Task: estimate the r²SCAN+U result for the (010) surface plane of monoclinic Bi₃FeMo₂O₁₂.
Answer: surface energy 0.62 J/m2

Q: What does DFT (r2SCAN) give for Ni₆GeSb (P6̄m2)?
A: The spin polarisation of the current, negative for the minority spin is 0.00 %, the lowest plasma frequency of any direction is 3.44 eV, the highest plasma frequency of any direction is 6.15 eV, the resistivity times mean free path is 11.2 10⁻¹⁶ Ω m², the resistivity times mean free path, along the best axis is 6.0 10⁻¹⁶ Ω m² and the resistivity times mean free path, along the worst axis is 19.8 10⁻¹⁶ Ω m².

Q: What does DFT (r2SCAN) give for NiAs-type MnSe?
A: The density is 5.63 g/cm³, the energy above competing phases is 14 meV/atom and the cohesive energy is 3.80 eV/atom.
In experiments on MnSe (cubic, Fm-3m), the density is 5.45 g/cm³ (298 K). In experiments on MnSe (α, Fm-3m), the cohesive energy is 697.9 kJ/mol (0 K, mass spectrometry).

Q: What does r²SCAN+rVV10 give for the (110) surface plane of Ca₅Ga₂As₆ (Pbam)?
A: The surface energy is 0.86 J/m2.